Simulation summary

LDA gives IrIn2 (Fm-3m, #225) an average volume per atom of 20.4 Å³/atom.

HSE06 predicts that CsCl-type cobalt monosilicide (Pm-3m, #221) (+6.75% shear strain between [001] and [110]) has a lowest optical-branch frequency at the BZ center (negative for an imaginary mode) of 202.5 cm^-1.

r2SCAN gives SrCaPb2TeS3 (Pm, #6) an average volume per atom of 28.7 Å³/atom.

HSE06+D3(BJ) gives In2Ga2STe3 (P3m1, #156) an average electron effective mass of 0.13 m_0.

HSE03 gives Mn2C (I4/mcm, #140) (remark: doubtful: it relaxed to a cell whose proportions differ from the given one's by over 8%) a net magnetic moment μ of 2.27 Bohr magnetons per atom.

DD-PBE0 predicts that Hf2PtS4Se2 (P3m1, #156) has a calculated VBM–CBM gap of 1.03 eV.

PBEsol gives KBaSb (P63/mmc, #194) a G_H of 13.94 GPa, a polycrystalline Young's modulus (Hill) of 34.98 GPa, an elastic constant C11 of 50.61 GPa, an elastic constant C12 of 28.87 GPa, an elastic constant C13 of 8.74 GPa and an elastic constant C33 of 33.05 GPa.

PET-OMat-S (machine-learned potential) gives ScPtCu (Cmcm, #63) a lowest optical-branch frequency at the BZ center (negative for an imaginary mode) of 83.01 cm^-1.